Computed values

elemental silicon, Au on a lattice site (AuSi), charge +1, spin 1, about Cs symmetry, nucleus: Si with 4 Si at 2.34 to 2.37 Å, 3.92 Å from the atom with the most spin by DD-PBE0 on HSE06 geometries (remark: the ground state is unsure; the isotropic part lacks core polarization) -> ²⁹Si isotropic hyperfine coupling constant -5.21 MHz, anisotropic HF interaction constant b for ²⁹Si (defined by A∥ = a + 2b) -1.97 MHz